{"compound": "amorphous mixed oxide of indium, gallium and zinc in the atomic proportions 2:1:3", "system": "Zn atom (bonded to 4 O; 3.97 Å from the defect) at an O vacancy (charge +2; the missing O was bonded to 1 Ga and 3 Zn; nearest metals Zn at 2.2 Å, Ga at 2.2 Å, Zn at 2.2 Å, Zn at 2.6 Å and Ga at 3.2 Å)", "method": "LAK on r2SCAN geometries", "remark": "such values missed their lab check; a learned potential made the glass; includes a lasting rearrangement of the glass", "zinc-67 quadrupolar coupling C_Q [MHz]": 23.8}
{"compound": "a-GaZnO (Ga:Zn = 1:2)", "system": "Zn atom (bonded to 4 O at 1.94 to 2.06 Å), undefected host, quenched structure no. 3", "method": "LAK on r2SCAN geometries", "remark": "such values missed their lab check; a learned potential made the glass", "zinc-67 quadrupolar coupling C_Q [MHz]": 18.4}
{"compound": "a-GaZnO (Ga:Zn = 1:5)", "system": "Zn atom (with a share of the trapped electrons; neighbours O at 1.96, 1.99 and 2.07 Å; nearest metal Zn at 2.43 Å; 3.03 Å from the defect) at interstitial H (charge -1; as a hydroxyl; nearest metals Zn at 2.2 Å, Zn at 2.4 Å, Zn at 2.4 Å, Zn at 2.4 Å and Zn at 2.8 Å)", "method": "r2SCAN", "remark": "such values missed their lab check; a learned potential made the glass; it may ionize in a larger cell; metals trap two of the electrons, and in HSE06 such forms are almost never as stable as charge +1; includes a lasting rearrangement of the glass", "zinc-67 quadrupolar coupling C_Q [MHz]": -9.1, "quadrupole asymmetry parameter η": 0.86}
{"compound": "amorphous In-Zn oxide (In:Zn = 1:5)", "system": "Zn atom (bonded to 4 O at 1.89 to 2.06 Å), defect-free, quenched sample 3", "method": "LAK on r2SCAN geometries", "remark": "such values missed their lab check; a learned potential made the glass", "zinc-67 quadrupolar coupling C_Q [MHz]": -21.3}
{"compound": "amorphous In-Zn oxide (In:Zn = 1:2)", "system": "Zn atom (bonded to 4 O at 1.92 to 2.19 Å), defect-free, quenched sample 6", "method": "LAK on r2SCAN geometries", "remark": "such values missed their lab check; a learned potential made the glass", "zinc-67 quadrupolar coupling C_Q [MHz]": -22.5}